DFT results

Crystal, Case, Functional, Remark, Shortest O-Hf bond distance [Å], Longest O–Hf bond length [Å], Distance from surface O to the bonded Hf atom of the adsorbate [Å]
"OH-terminated m-HfO2(-111) (terminal OH: 2.3 nm⁻², bridging OH: 2.3 nm⁻²)", "surface O atom (bonded to 3 Hf, and to Hf of the adsorbate; 1.3 Å below the adsorbate-free surface's top heavy atom) beside the adsorbed product of the step O-Hf(NEtMe)3* → O-Hf(NEtMe)(NMeCHMe)* + HNEtMe (earlier: Hf(NEtMe)4 binds at O-H and loses NEtMe as HNEtMe), 0.76 nm⁻² coverage", r2SCAN+rVV10, the product may have lower forms, 2.22, 2.30, 2.06